PBEsol gives an indium adatom on hafnium (0001) a distance to the nearest Hf atom (at its lowest site) of 2.95 Å, a height above the clean surface's outermost atom (at its lowest site) of 2.29 Å, a magnitude of its Hirshfeld spin moment (at its lowest site) of 0.00 μB and an energy in the hcp hollow less that in the fcc hollow of -0.136 eV.